compound & space group & method & remark & energy relative to the composition-weighted average of RaAsH and RaPH in their R3m forms [meV/atom] \\
\hline
Ra2AsPH2 & Pm & r2SCAN+D3(BJ) & doubtful: it includes the strain energy of another functional's geometry & 2.364 \\